Simulation summary

With r²SCAN+rVV10, we obtain for NiPdSb6 (C2/m) a Bader volume averaged over Ni sites of 14.2 Å³, a Bader volume averaged over Pd sites of 20.1 Å³ and a Bader volume averaged over Sb sites of 27.6 Å³.